DFT results

At the r²SCAN on r²SCAN+rVV10 geometries level, a surface Al atom (bonded to 6 O; 1.6 Å below the adsorbate-free surface's top heavy atom) beside reacted H2S (split into SH (on Al) and H (on O)) on hydroxylated α-Al2O3(1-102), with 4.1 terminal OH and 4.1 bridging OH per nm² (coverage 0.82 per nm²) (remark: other products may be lower) shows a net Bader charge of the aluminum atom in the ground state of 2.51 e and an Al Bader charge (core-hole state, incl. hole charge) of 2.96 e.